Task: estimate the a study of an altermagnet's splitting in HSE06 (with r2SCAN's k-mesh correction) result for CeCrO2N (Pnma, orthorhombic) (remark: from a coarse k-mesh).
Answer: mean altermagnetic spin-splitting energy calculated with the HSE06 hybrid functional 0.041 eV

Task: estimate the a test of r2SCAN's magnetic order (no splitting calculated) result for SrRuOF4 (C2/c).
Answer: mean altermagnetic spin-splitting energy calculated with the HSE06 hybrid functional 0.000 eV

Q: What does a test of r2SCAN+rVV10's magnetic order (no splitting calculated) give for BaRu2O5F2 (C2, monoclinic)?
A: The mean altermagnetic spin-splitting energy calculated with the HSE06 hybrid functional is 0.000 eV.

Task: estimate the a test of r2SCAN's magnetic order (no splitting calculated) result for elpasolite-type (NH4)2NaFeF6.
Answer: mean altermagnetic spin-splitting energy calculated with the HSE06 hybrid functional 0.000 eV

Q: What does a test of r2SCAN+rVV10's magnetic order (no splitting calculated) give for Co2(CO3)Br2 (C2, monoclinic)?
A: The mean altermagnetic spin-splitting energy calculated with the HSE06 hybrid functional is 0.000 eV.

Q: What does a test of r2SCAN+U+rVV10's magnetic order (no splitting calculated) give for MnCrCl4 (Fdd2, orthorhombic)?
A: The mean altermagnetic spin-splitting energy calculated with the HSE06 hybrid functional is 0.000 eV.

Task: estimate the a test of r2SCAN+U's magnetic order (no splitting calculated) result for Na3Mn2Cl8 (C2/c).
Answer: mean altermagnetic spin-splitting energy calculated with the HSE06 hybrid functional 0.000 eV

Task: estimate the a test of r2SCAN+U's magnetic order (no splitting calculated) result for FeOsO4 (P2/c).
Answer: mean altermagnetic spin-splitting energy calculated with the HSE06 hybrid functional 0.000 eV